S substituting for Al at the Σ5 (310)[001] symmetric tilt grain boundary in L12 Al3Sc, most stable site, one solute atom per 1.06 nm² | r2SCAN | shortest S-Al distance from the solute: 2.29 Å | shortest S-Sc distance from the solute: 2.58 Å | Voronoi volume VV of solute S: 16.4 Å^3
S substituting for Cu at the non-ground-state (metastable) Σ5 (310)[001] symmetric tilt boundary in θ-CuAl2, preferred segregation site, areal solute density 1/0.91 nm⁻² | r2SCAN | shortest S-Al distance from the solute: 2.37 Å | Voronoi volume VV of solute S: 18.1 Å^3